DFT results

gas-phase reaction SnMe3(iPr-amd) → SnMe3 + iPr-amd, iPr-amd: N,N'-diisopropylacetamidinato by a collision-limit estimate on r2SCAN-D4//PBE0-D3(BJ) (remark: not checked against measurements) → upper bound on log10(k∞/s⁻¹) at 200 °C -10.1, upper bound on log10(k∞/s⁻¹) at 300 °C -4.7, upper bound on log10(k∞/s⁻¹) at 400 °C -1.0
the gas-phase reaction GeMe3(NCO) → GeMe3 + NCO by a collision-limit estimate on ωB97M(2)//PBE0-D3(BJ) (remark: not checked against measurements) → upper bound on log10(k∞/s⁻¹) at 200 °C -31.6, upper bound on log10(k∞/s⁻¹) at 300 °C -22.9, upper bound on log10(k∞/s⁻¹) at 400 °C -16.8
the gas-phase reaction [La(OtBu)3]2 → 2 La(OtBu)3 by a collision-limit estimate on ωB97M(2)//PBE0-D3(BJ) (remark: not checked against measurements) → upper bound on log10(k∞/s⁻¹) at 200 °C -7.4, upper bound on log10(k∞/s⁻¹) at 300 °C -2.6, upper bound on log10(k∞/s⁻¹) at 400 °C 0.8
gas-phase reaction SiF3(OtBu) → SiF2(OtBu) + F by a collision-limit estimate on CCSD(T)//PBE0-D3(BJ) (remark: not checked against measurements) → upper bound on log10(k∞/s⁻¹) at 200 °C -58.3, upper bound on log10(k∞/s⁻¹) at 300 °C -45.0, upper bound on log10(k∞/s⁻¹) at 400 °C -35.7
gas-phase reaction TaCl5(NH3) → TaCl5 + NH3 by a collision-limit estimate on CCSD(T)//PBE0-D3(BJ) (remark: not checked against measurements) → upper bound on log10(k∞/s⁻¹) at 200 °C 5.0, upper bound on log10(k∞/s⁻¹) at 300 °C 7.2, upper bound on log10(k∞/s⁻¹) at 400 °C 8.7
the gas-phase reaction MoCl5(OSiMe3) → MoCl5 + OSiMe3 by a collision-limit estimate on r2SCAN-D4//PBE0-D3(BJ) (remark: not checked against measurements) → upper bound on log10(k∞/s⁻¹) at 200 °C -9.8, upper bound on log10(k∞/s⁻¹) at 300 °C -4.7, upper bound on log10(k∞/s⁻¹) at 400 °C -1.0
the gas-phase reaction [ZnCl(NMe2)]2 → 2 ZnCl(NMe2) by a collision-limit estimate on ωB97M(2)//PBE0-D3(BJ) (remark: not checked against measurements) → upper bound on log10(k∞/s⁻¹) at 200 °C 0.0, upper bound on log10(k∞/s⁻¹) at 300 °C 3.4, upper bound on log10(k∞/s⁻¹) at 400 °C 5.8
the gas-phase reaction [InH2(NH2)]2 → 2 InH2(NH2) by a collision-limit estimate on PBE0-D3(BJ) (remark: not checked against measurements) → upper bound on log10(k∞/s⁻¹) at 200 °C -2.9, upper bound on log10(k∞/s⁻¹) at 300 °C 1.0, upper bound on log10(k∞/s⁻¹) at 400 °C 3.8
gas-phase reaction RuI2 → RuI + I by a collision-limit estimate on ωB97M-V//PBE0-D3(BJ) (remark: not checked against measurements; unsure, as CCSD(T) disagrees; spin-orbit coupling is treated only roughly) → upper bound on log10(k∞/s⁻¹) at 200 °C -9.8, upper bound on log10(k∞/s⁻¹) at 300 °C -5.2, upper bound on log10(k∞/s⁻¹) at 400 °C -2.0
gas-phase reaction Zr(vinyl)(OMe)3 → Zr(OMe)3 + vinyl by a collision-limit estimate on ωB97M(2)//PBE0-D3(BJ) (remark: not checked against measurements) → upper bound on log10(k∞/s⁻¹) at 200 °C -17.4, upper bound on log10(k∞/s⁻¹) at 300 °C -10.9, upper bound on log10(k∞/s⁻¹) at 400 °C -6.4
the gas-phase reaction TiCl2(NH2)2 → TiCl2(NH2) + NH2 by a collision-limit estimate on ωB97M-V//PBE0-D3(BJ) (remark: not checked against measurements) → upper bound on log10(k∞/s⁻¹) at 200 °C -17.1, upper bound on log10(k∞/s⁻¹) at 300 °C -11.0, upper bound on log10(k∞/s⁻¹) at 400 °C -6.8
the gas-phase reaction GaMe2(OH) → GaMe(OH) + Me by a collision-limit estimate on ωB97M(2)//PBE0-D3(BJ) (remark: not checked against measurements) → upper bound on log10(k∞/s⁻¹) at 200 °C -16.7, upper bound on log10(k∞/s⁻¹) at 300 °C -10.6, upper bound on log10(k∞/s⁻¹) at 400 °C -6.3
gas-phase reaction PCl → P + Cl by a collision-limit estimate on CCSD(T)//PBE0-D3(BJ) (remark: not checked against measurements) → upper bound on log10(k∞/s⁻¹) at 200 °C -19.1, upper bound on log10(k∞/s⁻¹) at 300 °C -13.2, upper bound on log10(k∞/s⁻¹) at 400 °C -9.0
gas-phase reaction Si(NiPr2)(OMe)3 → Si(OMe)3 + NiPr2 by a collision-limit estimate on PBE0-D3(BJ) (remark: not checked against measurements) → upper bound on log10(k∞/s⁻¹) at 200 °C -23.4, upper bound on log10(k∞/s⁻¹) at 300 °C -15.7, upper bound on log10(k∞/s⁻¹) at 400 °C -10.3
the gas-phase reaction WO(NMe2)4 → WO(NMe2)3 + NMe2 by a collision-limit estimate on ωB97M(2)//PBE0-D3(BJ) (remark: not checked against measurements) → upper bound on log10(k∞/s⁻¹) at 200 °C -4.8, upper bound on log10(k∞/s⁻¹) at 300 °C -0.5, upper bound on log10(k∞/s⁻¹) at 400 °C 2.6
gas-phase reaction [PbBr2]2 → 2 PbBr2 by a collision-limit estimate on r2SCAN-D4//PBE0-D3(BJ) (remark: not checked against measurements) → upper bound on log10(k∞/s⁻¹) at 200 °C 5.7, upper bound on log10(k∞/s⁻¹) at 300 °C 8.0, upper bound on log10(k∞/s⁻¹) at 400 °C 9.7
gas-phase reaction [Ca(acac)2]2 → 2 Ca(acac)2, acac: acetylacetonato by a collision-limit estimate on PBE0-D3(BJ) (remark: not checked against measurements) → upper bound on log10(k∞/s⁻¹) at 200 °C 1.1, upper bound on log10(k∞/s⁻¹) at 300 °C 4.3, upper bound on log10(k∞/s⁻¹) at 400 °C 6.5
the gas-phase reaction Ga(OH)2 → Ga(OH) + OH by a collision-limit estimate on CCSD(T)//PBE0-D3(BJ) (remark: not checked against measurements) → upper bound on log10(k∞/s⁻¹) at 200 °C -5.2, upper bound on log10(k∞/s⁻¹) at 300 °C -1.3, upper bound on log10(k∞/s⁻¹) at 400 °C 1.4
gas-phase reaction Ga(dmp)3 → Ga(dmp)2 + dmp, dmp: 3-dimethylaminopropyl by a collision-limit estimate on ωB97M(2)//PBE0-D3(BJ) (remark: not checked against measurements) → upper bound on log10(k∞/s⁻¹) at 200 °C -13.1, upper bound on log10(k∞/s⁻¹) at 300 °C -6.9, upper bound on log10(k∞/s⁻¹) at 400 °C -2.6
the gas-phase reaction SiH3(NHtBu) → SiH3 + NHtBu by a collision-limit estimate on ωB97M-V//PBE0-D3(BJ) (remark: not checked against measurements) → upper bound on log10(k∞/s⁻¹) at 200 °C -26.1, upper bound on log10(k∞/s⁻¹) at 300 °C -18.2, upper bound on log10(k∞/s⁻¹) at 400 °C -12.7
gas-phase reaction TeCl(SH) → TeCl + SH by a collision-limit estimate on r2SCAN-D4//PBE0-D3(BJ) (remark: not checked against measurements; spin-orbit coupling is treated only roughly) → upper bound on log10(k∞/s⁻¹) at 200 °C -7.9, upper bound on log10(k∞/s⁻¹) at 300 °C -3.6, upper bound on log10(k∞/s⁻¹) at 400 °C -0.7
gas-phase reaction SbMe3 → SbMe2 + Me by a collision-limit estimate on CCSD(T)//PBE0-D3(BJ) (remark: not checked against measurements) → upper bound on log10(k∞/s⁻¹) at 200 °C -9.0, upper bound on log10(k∞/s⁻¹) at 300 °C -4.2, upper bound on log10(k∞/s⁻¹) at 400 °C -0.9
gas-phase reaction GaMe3(SMe2) → GaMe3 + Me2S by a collision-limit estimate on r2SCAN-D4//PBE0-D3(BJ) (remark: not checked against measurements) → upper bound on log10(k∞/s⁻¹) at 200 °C 11.3, upper bound on log10(k∞/s⁻¹) at 300 °C 12.3, upper bound on log10(k∞/s⁻¹) at 400 °C 13.0
gas-phase reaction Mg(NMe2)2 → Mg(NMe2) + NMe2 by a collision-limit estimate on PBE0-D3(BJ) (remark: not checked against measurements) → upper bound on log10(k∞/s⁻¹) at 200 °C -8.9, upper bound on log10(k∞/s⁻¹) at 300 °C -4.0, upper bound on log10(k∞/s⁻¹) at 400 °C -0.5
gas-phase reaction YCp3(NCMe) → YCp3 + MeCN, NCMe: acetonitrile by a collision-limit estimate on CCSD(T)//PBE0-D3(BJ) (remark: not checked against measurements) → upper bound on log10(k∞/s⁻¹) at 200 °C 10.2, upper bound on log10(k∞/s⁻¹) at 300 °C 11.5, upper bound on log10(k∞/s⁻¹) at 400 °C 12.4
gas-phase reaction CoCp(CO)(OH2) → CoCp(CO) + H2O by a collision-limit estimate on ωB97M-V//PBE0-D3(BJ) (remark: not checked against measurements; a ground state's spin is unsure) → upper bound on log10(k∞/s⁻¹) at 200 °C 12.8
gas-phase reaction Ga(SH)3 → Ga(SH)2 + SH by a collision-limit estimate on ωB97M(2)//PBE0-D3(BJ) (remark: not checked against measurements) → upper bound on log10(k∞/s⁻¹) at 200 °C -19.7, upper bound on log10(k∞/s⁻¹) at 300 °C -13.2, upper bound on log10(k∞/s⁻¹) at 400 °C -8.6
gas-phase reaction PF5 → PF4 + F by a collision-limit estimate on ωB97M-V//PBE0-D3(BJ) (remark: not checked against measurements) → upper bound on log10(k∞/s⁻¹) at 200 °C -41.5, upper bound on log10(k∞/s⁻¹) at 300 °C -31.0, upper bound on log10(k∞/s⁻¹) at 400 °C -23.7
gas-phase reaction W(SiMe3)Cl5 → WCl5 + SiMe3 by a collision-limit estimate on ωB97M(2)//PBE0-D3(BJ) (remark: not checked against measurements; spin-orbit coupling is treated only roughly) → upper bound on log10(k∞/s⁻¹) at 200 °C 2.0, upper bound on log10(k∞/s⁻¹) at 300 °C 5.0, upper bound on log10(k∞/s⁻¹) at 400 °C 7.0
the gas-phase reaction NbF5(NH3) → NbF5 + NH3 by a collision-limit estimate on PBE0-D3(BJ) (remark: not checked against measurements) → upper bound on log10(k∞/s⁻¹) at 200 °C 5.3, upper bound on log10(k∞/s⁻¹) at 300 °C 7.4, upper bound on log10(k∞/s⁻¹) at 400 °C 8.8
gas-phase reaction [GaMe2(SMe)]2 → 2 GaMe2(SMe) by a collision-limit estimate on PBE0-D3(BJ) (remark: not checked against measurements) → upper bound on log10(k∞/s⁻¹) at 200 °C 4.1, upper bound on log10(k∞/s⁻¹) at 300 °C 6.8, upper bound on log10(k∞/s⁻¹) at 400 °C 8.7
gas-phase reaction SeMe(SiH3) → SeMe + SiH3 by a collision-limit estimate on CCSD(T)//PBE0-D3(BJ) (remark: not checked against measurements) → upper bound on log10(k∞/s⁻¹) at 200 °C -16.2, upper bound on log10(k∞/s⁻¹) at 300 °C -10.4, upper bound on log10(k∞/s⁻¹) at 400 °C -6.3